IrRb2Br2F4 in I4/mmm, no. 139 by r2SCAN shifted to the HSE06 gap => computed onset above band gap 3.00 eV, onset of direct absorption at 10 per μm 4.98 eV, direct absorption at 589 nm 0.30 per μm, efficiency of an ideal solar cell 0.5 μm thick by direct absorption 3.9 %
ordered BaSe0.5S0.5 in R-3m, no. 166 by r2SCAN+rVV10 => distance to the next valence band 0.00 eV
ZnLaCa2 in P4mm, no. 99 by r2SCAN meta-GGA => resistivity times mean free path along worst axis 310 ×10⁻¹⁶ Ω m²
ZnCdMg14O16 in P4/mmm, no. 123 by r2SCAN meta-GGA => energy of formation -2.75 eV per atom
Sn4PdBa in Cmcm, no. 63 by r2SCAN meta-GGA => resistivity times mean free path along worst axis 17.8 ×10⁻¹⁶ Ω m²
Hf4NS5 in C2/m, no. 12 by r2SCAN meta-GGA => interband ε2 (3 eV) 8.3, interband ε2 (5 eV) 5.1
Cs2CrCl4F2 in C2/m by r2SCAN+U+rVV10 => field gradient Vzz (Cs) 4.51 ×10²¹ V/m², field gradient's asymmetry (Cs) 0.80, quadrupole coupling size (Cs) 0.374 MHz, highest NQR line (Cs) 0.075 MHz, field gradient Vzz (Cr) 8.76 ×10²¹ V/m², field gradient's asymmetry (Cr) 0.54
Be4PtLi in F-43m, no. 216 by r2SCAN meta-GGA => nearest neighbours (Be–Be) 2.15 Å, nearest neighbours (Li–Be) 2.53 Å, nearest neighbours (Pt–Be) 2.53 Å
Al3Ga4Y2 in Cmce, no. 64 by r2SCAN meta-GGA => electrons per atom (filled shells, Y 4d) 2.2, band centre from the Fermi level (filled shells, Y 4d) -2.32 eV, electrons per atom (filled shells, Ga 4s) 1.1, band centre from the Fermi level (filled shells, Ga 4s) -6.43 eV, electrons per atom (filled shells, Ga 4p) 2.2, band centre from the Fermi level (filled shells, Ga 4p) -3.19 eV
SnAu2RhBa8 in P2/m, no. 10 by r2SCAN meta-GGA => electrons per atom (filled shells, Sn 5s) 1.8, band centre from the Fermi level (filled shells, Sn 5s) -6.61 eV, electrons per atom (filled shells, Sn 5p) 4.2, band centre from the Fermi level (filled shells, Sn 5p) -1.12 eV
GdNi4Si in Cmmm by r2SCAN meta-GGA => log moment slope with log volume 0.13, hydrostatic bulk modulus 164 GPa
K5FrCl6 in C2/m, no. 12 by r2SCAN+rVV10 => mean electron mass 0.44 electron masses
AgBF5 in P4/n, no. 85 by r2SCAN meta-GGA => shear modulus 13.1 GPa, Young's modulus 35.1 GPa, Poisson ratio 0.34, density 4.01 g/cm³, hydrostatic bulk modulus 32.1 GPa, universal anisotropy index 11
MnCo3Na3O8 in R-3m, no. 166 by r2SCAN+U => net moment 0.00 μB per atom
SnZnSc4O in Cmcm, no. 63 by r2SCAN meta-GGA => mean interband ε2 from 800 to 2500 nm 32
Sn2RhMgSr in P4/nmm, no. 129 by r2SCAN meta-GGA => width of hyperbolic range 0.00 eV, mean interband ε2 from 800 to 2500 nm 23
AgPt2Pd8 in C2/m, no. 12 by r2SCAN meta-GGA => computed band gap with spin-orbit coupling 0.00 eV
NdYBr3 in C2/m by r2SCAN+rVV10 => hole mass (along b) 1.4 m_e, hole mass (along a) 3.6 m_e
Al11NiTi4 in P4mm, no. 99 by r2SCAN meta-GGA => plasma frequency 2.52 eV, rms Fermi velocity 3.46 ×10⁵ m/s, resistivity times mean free path 28.6 ×10⁻¹⁶ Ω m², lowest plasma frequency 1.00 eV, highest plasma frequency 3.00 eV, resistivity times mean free path along best axis 20.3 ×10⁻¹⁶ Ω m²
Al3Ir4Sc in P4/mmm, no. 123 by r2SCAN meta-GGA => states at the Fermi level 0.18 per eV per atom
V3ZrBa4O12 in C2, no. 5 by r2SCAN+U => mean Bader charge (Ba) 1.61 e, mean Bader charge (Zr) 2.62 e, mean Bader charge (V) 2.15 e, mean Bader charge (O) -1.29 e
BiCuHf3 in C2/m, no. 12 by r2SCAN meta-GGA => mean Bader charge (Hf) 1.01 e, mean Bader charge (Cu) -1.58 e, mean Bader charge (Bi) -1.45 e
RhGdLiSb in F-43m, no. 216 by r2SCAN meta-GGA => mean spins with what they induce (Gd) 7 μB
AuCsO2 in Cmcm, no. 63 by r2SCAN meta-GGA => field gradient Vzz (Cs) 4.11 ×10²¹ V/m², field gradient's asymmetry (Cs) 0.13, quadrupole coupling size (Cs) 0.341 MHz, highest NQR line (Cs) 0.073 MHz, field gradient Vzz (O) -14.2 ×10²¹ V/m², field gradient's asymmetry (O) 0.37
SnAg7Te6 in R3, no. 146 by r2SCAN+rVV10 => resistivity times mean free path along worst axis 52.7 ×10⁻¹⁶ Ω m²
YPdAs2 in I4/mmm by r2SCAN meta-GGA => energy of formation -0.94 eV per atom
Sn2MnSbSe5 in Cmc2_1, no. 36 by r2SCAN+rVV10 shifted to the HSE06 gap => refractive index at 589 nm (along a) 4.60, refractive index at 589 nm (along b) 4.13, refractive index at 589 nm (along c) 4.72
Mn23C6 in Fm-3m by r2SCAN meta-GGA => states at the Fermi level per eV per atom of its element (Mn 3d) 0.42, states at the Fermi level per eV per atom of its element (C 2p) 0.064
Sn3GaY4 in Pmm2, no. 25 by r2SCAN meta-GGA => mean Bader basin volume (Y) 18.2 Å³, mean Bader basin volume (Ga) 30.9 Å³, mean Bader basin volume (Sn) 36.5 Å³
SrSb2O4 in C2/m by r2SCAN+rVV10 shifted to the HSE06 gap => refractive index at 589 nm (at 6° from a) 2.01, refractive index at 589 nm (nearly perpendicular to the ab plane) 2.05, refractive index at 589 nm (along b) 2.16
C8H6N6O5 in P-1 by r2SCAN with spin–orbit coupling => r2SCAN gap with the coupling 2.84 eV
(NH4)2Fe(SO4)2·6H2O in P21/c by r2SCAN+U+rVV10 => electrons per atom (filled shells, S 3p) 1.2, band centre from the valence band top (filled shells, S 3p) -7.90 eV, electrons per atom (filled shells, O 2p) 5.0, band centre from the valence band top (filled shells, O 2p) -5.18 eV